First-principles data

formula & system & method & remark & result \\
\hline
low-density a-InGaZnO$_4$ (ρ = 5.53 g/cm³) & O atom (bonded to 1 In, 2 Ga and 1 Zn; to 1 In, 1 Ga and 1 Zn without the defect; 3.44 Å from the defect) at interstitial H (charge -1; as a hydroxyl; nearest metals In at 2.6 Å, Ga at 2.6 Å, Ga at 3.1 Å, In at 3.3 Å and Ga at 3.4 Å) & DFT (r2SCAN) & not checked against measurements; a learned potential made the glass; metals trap two of the electrons, and in HSE06 such forms are almost never as stable as charge +1; without the cell's charged background, about 0.2 eV higher per unit of positive charge; with the core hole its sign may differ & O 1s binding energy shift in the initial-state approximation, relative to the O mean in the pristine film 0.54 eV; O 1s BE shift (initial state only, same atom, defective minus pristine) 0.57 eV \\
amorphous InZnO_x (In/Zn = 1/1) & O atom (neighbours Zn at 1.97 Å (which has 3 O), In at 2.08 Å (5 O), In at 2.11 Å (5 O), Zn at 2.30 Å (5 O); 2.43 Å from the defect) at an O vacancy holding one H (charge +1; as H on metal; the missing O was bonded to 1 In and 3 Zn; nearest metals Zn at 1.9 Å, Zn at 2.0 Å, Zn at 2.1 Å, Zn at 2.7 Å and In at 3.0 Å) & DFT (r2SCAN) & not checked against measurements; a learned potential made the glass; includes a lasting rearrangement of the glass; without the cell's charged background, about 0.2 eV higher per unit of positive charge; with the core hole its sign may differ & O 1s binding energy shift in the initial-state approximation, relative to the O mean in the pristine film 0.38 eV; O 1s BE shift (initial state only, same atom, defective minus pristine) 0.31 eV \\
amorphous In-Ga-Zn-O (In:Ga:Zn = 2:2:1) & O atom (bonded to 2 In and 1 Ga; 3.88 Å from the defect) at interstitial H (charge -1; as a hydroxyl; nearest metals Ga at 2.5 Å, In at 2.7 Å, Ga at 3.2 Å, In at 3.2 Å and Ga at 3.5 Å) & DFT (r2SCAN) & not checked against measurements; a learned potential made the glass; it may ionize in a larger cell; metals trap two of the electrons, and in HSE06 such forms are almost never as stable as charge +1; includes a lasting rearrangement of the glass; without the cell's charged background, about 0.2 eV higher per unit of positive charge; with the core hole its sign may differ & O 1s binding energy shift in the initial-state approximation, relative to the O mean in the pristine film 0.04 eV; O 1s BE shift (initial state only, same atom, defective minus pristine) -0.22 eV \\
amorphous In-Ga-Zn-O (In:Ga:Zn = 2:1:1) & O atom (bonded to 2 In and 1 Ga; 2.92 Å from the defect) at interstitial H (charge +1; as a hydroxyl; nearest metals In at 2.4 Å, In at 2.5 Å, Ga at 2.6 Å, In at 2.8 Å and In at 3.0 Å) & DFT (r2SCAN) & not checked against measurements; a learned potential made the glass; without the cell's charged background, about 0.2 eV higher per unit of positive charge; with the core hole its sign may differ & O 1s binding energy shift in the initial-state approximation, relative to the O mean in the pristine film -0.15 eV; O 1s BE shift (initial state only, same atom, defective minus pristine) 0.21 eV \\
amorphous In-Ga-Zn-O (In:Ga:Zn = 3:1:1) & O atom (neighbours Ga at 1.84 Å (which has 5 O), In at 2.08 Å (6 O), In at 2.14 Å (6 O)), pristine, quenched model 1 & DFT (r2SCAN) & not checked against measurements; a learned potential made the glass & O 1s binding energy shift in the initial-state approximation, relative to the O mean in the pristine film -0.41 eV \\
amorphous In-Ga-Zn oxide (In:Ga:Zn = 1:3:2) & O atom (bonded to 2 Ga and 1 Zn; 2.63 Å from the defect) at an O vacancy holding one H (charge -1; as H on metal; the missing O was bonded to 1 In, 1 Ga and 1 Zn; nearest metals Zn at 1.5 Å, Ga at 1.6 Å, In at 2.4 Å, Ga at 3.1 Å and Zn at 3.3 Å) & DFT (r2SCAN) & not checked against measurements; a learned potential made the glass; the structure isn't a minimum in HSE06; metals trap two of the electrons, and in HSE06 such forms are almost never as stable as charge +1; without the cell's charged background, about 0.2 eV higher per unit of positive charge; with the core hole its sign may differ & O 1s binding energy shift in the initial-state approximation, relative to the O mean in the pristine film -0.47 eV; O 1s BE shift (initial state only, same atom, defective minus pristine) -0.20 eV \\
amorphous InGaO_x (In/Ga = 3/1) & O atom (bonded to 3 In; 3.07 Å from the defect) at an O vacancy holding one H (charge -1; as H on metal; the missing O was bonded to 2 In and 1 Ga; nearest metals In at 2.0 Å, In at 2.0 Å, In at 3.4 Å, In at 3.4 Å and In at 3.5 Å) & DFT (r2SCAN) & not checked against measurements; a learned potential made the glass; metals trap two of the electrons, and in HSE06 such forms are almost never as stable as charge +1; without the cell's charged background, about 0.2 eV higher per unit of positive charge; with the core hole its sign may differ & O 1s binding energy shift in the initial-state approximation, relative to the O mean in the pristine film -0.37 eV; O 1s BE shift (initial state only, same atom, defective minus pristine) -0.01 eV \\
amorphous In-Ga-Zn-O (In:Ga:Zn = 1:1:2) & O atom (of a hydroxyl; neighbours Zn at 2.08 Å (which has 5 O), Zn at 2.10 Å (4 O), In at 2.35 Å (3 O); H at 0.969 Å; 0.97 Å from the defect) at interstitial H (charge -1; as a hydroxyl; nearest metals Zn at 2.3 Å, Zn at 2.5 Å, Zn at 2.6 Å, In at 2.9 Å and Zn at 2.9 Å) & DFT (r2SCAN) & not checked against measurements; a learned potential made the glass; it may ionize in a larger cell; metals trap two of the electrons, and in HSE06 such forms are almost never as stable as charge +1; includes a lasting rearrangement of the glass; without the cell's charged background, about 0.2 eV higher per unit of positive charge; with the core hole its sign may differ & O 1s binding energy shift in the initial-state approximation, relative to the O mean in the pristine film 0.72 eV; O 1s BE shift (initial state only, same atom, defective minus pristine) 0.84 eV \\